Simulation summary

Compound & Space group & Case & Method & Remark & Result \\
\hline
reaction ZrBr4(g) + 2 Si2H6(g) → ZrSi2(s) + 2 SiBr2(g) + 6 H2(g) & - & - & optB88-vdW//rev-vdW-DF2 & this method missed its lab check, putting depositions too far uphill & ΔE_rxn (electronic) 2.90 eV; reaction free energy at 200 °C with each gas at 1 bar -0.05 eV; reaction free energy at 300 °C with each gas at 1 bar -0.60 eV; reaction free energy at 400 °C with each gas at 1 bar -1.16 eV \\
alpha-Al2O3 & R-3c & Si on Al's site next to Si on Al's site, charge -2, C3 symmetry & HSE06 at r²SCAN's lattice & - & average distance between the defect Si atom and 3 neighboring O atoms 1.633 Å \\
the gas-phase dissociative ionization e⁻ + BCl2(Me-amd) → BCl(Me-amd) + Cl⁺ + 2 e⁻ & - & Me-amd: N,N'-dimethylacetamidinato & CCSD(T)//ωB97X-D3(BJ) & not checked against measurements & thermochemical reaction threshold ΔE(0 K) 17.36 eV \\
Zn2SnO4 (P4122):Si_Zn 6.25%, 1.5×10²¹ cm⁻³ & - & periodic array of neutral dopants, site beside 4 O, at the undoped r2SCAN lattice, site symmetry 2, no spin-orbit coupling & HSE06 on r²SCAN geometries & not checked against measurements; another form is close in energy, and other methods may prefer it & height of the Fermi level above the conduction band bottom for rigid-band doping of the pure crystal to the same free-electron density 1.938 eV; g(EF) of the undoped host in the rigid-band model at equal electron concentration 3.4e+21 per eV per cm³ \\
gaseous Ti(CH2)(CH3)Cp2 & - & - & ωB97M-V//ωB97X-D3(BJ) & - & ground-state spin multiplicity 2 \\
Zr substituting for Hf at the (101) twin boundary in monoclinic HfO2 & - & charge 0, one solute atom per 0.82 nm² & DFT-HSE06 & not checked against measurements & solute binding energy at the most stable site relative to a substitutional site in bulk HfO2, negative if bound -0.04 eV \\
α-cristobalite SiO2(101) with 4.9 single silanols per nm² & - & reaction O-V(NMe2)3* → O-V(NMe2)(NMeCH2)* + HNMe2 (hydrogen transfer between ligands; following O-H* + V(NMe2)4 → O-V(NMe2)3* + HNMe2; the grafted V is bonded to one O of the surface), 1.63 nm² cell & rev-vdW-DF2//r²SCAN+rVV10 & not checked against measurements; the reference surface isn't in its lowest form & activation energy from the start of the reaction path 1.61 eV; reverse barrier from the adsorbed products 0.83 eV; effective energy barrier including the desorption step (largest climb from any state to any later state) 1.70 eV \\
V_O near the GeO2/Ge(111) interface & - & 0.6 Å into the amorphous GeO2 from interface 1, at a site bonded to 2 Ge & HISS & one site in one model; the same calculation in HSE06 missed its lab check & effective correlation energy U_eff at charge state 0 2.57 eV; effective correlation energy U_eff at charge state -1 0.06 eV \\
Mo2C (dimolybdenum carbide) & Pbcn & hafnium impurity atoms dissolved, rich limits set by the pure elements or spontaneous vacancies, ignoring other compounds & RPBE on r²SCAN geometries & the same calculation in r2SCAN missed its lab check & equilibrium Ea for Mo-vacancy-assisted diffusion from the ground-state site, Mo-rich 5.02 eV; equilibrium activation energy for diffusion by the Mo vacancy mechanism, relative to its most stable site (C-rich limit) 4.75 eV \\
galena (lead(II) sulfide) & Fm-3m & silicon replacing sulfur (Si_S) & DFT-HSE06 & this charge state isn't settled & shortest Si–S bond length, q = +2 2.17 Å; Si dopant offset from the lattice site at q = +2 0.92 Å \\
In-Zn-O in the amorphous phase (In:Zn at. ratio 2:1) & - & In atom (bonded to 6 O; to 5 O without the defect; 2.79 Å from the defect) at interstitial H (charge +1; as a hydroxyl; nearest metals Zn at 2.4 Å, In at 2.8 Å, In at 2.8 Å, In at 2.9 Å and In at 3.2 Å) & LAK on r²SCAN geometries & such values missed their lab check, which had only other elements; a learned potential made the glass & QCC C_Q for In-115 200 MHz \\
amorphous In-Ga-Zn oxide (In:Ga:Zn = 3:2:1) & - & In atom (bonded to 6 O; 3.15 Å from the defect) at interstitial H (charge -1; as H on metal; nearest metals In at 1.8 Å, In at 1.9 Å, Zn at 3.0 Å, In at 3.2 Å and Ga at 3.2 Å) & HSE06 on r²SCAN geometries & such values missed their lab check, which had only other elements; a learned potential made the glass; usually not the lowest form at this charge; includes a lasting rearrangement of the glass & QCC C_Q for In-115 155 MHz \\